appearance of Cl⁺ from gaseous ZrFCl3 under electron impact (co-products: ZrFCl2 + 2 e⁻) by CCSD(T)//ωB97X-D3(BJ) (remark: not checked against measurements) -> thermodynamic threshold energy at 0 K 17.84 eV
the gas-phase dissociation Fe(OH)2 → Fe(OH) + OH by r²SCAN-D4//ωB97X-D3(BJ) (remark: not checked against measurements; a ground state's spin is unsure) -> dissociation energy at 0 K 4.52 eV
the gas-phase abstraction Ru(C2H5)Cp(CO)2 + CH3 → Ru(C2H4)Cp(CO)2 + CH4 by ωB97X-D3(BJ) -> Hirshfeld partial charge on the Ru atom of the first product 0.32 e, new C–H bond length in the second product 1.10 angstrom, Mayer bond order of the second product's new carbon–hydrogen bond 1.00, charge on the carbon centre in the second product by Hirshfeld partitioning -0.17 e
Cl-terminated Si(100)-(2×1), one Cl per dimer atom, etch step Cl2(g) → Cl (held as an anion, near the surface but with no covalent bond to it) + Cl (on the site's own Si and its neighbour Si), with the surface's Si-Si (the named bond) parted (the first reaction of Cl2 near the Si-Si dimer bond of (*Ge)2(*SiCl)SiCl; Ge in place of two of the site's Si neighbours), in-plane supercell area: 1.18 nm2 by HSE06-D3(BJ)//r²SCAN+rVV10 (remark: r2SCAN+rVV10 missed its lab check on barriers; another bond may react more easily) -> forward activation barrier starting from the adsorbed reactant 0.79 eV, relative energy of the transition state, with the separated reactants as zero 0.60 eV, reverse activation barrier, Ea,rev 0.61 eV, effective activation energy Ea,eff (largest uphill climb from any state to a later one) 0.79 eV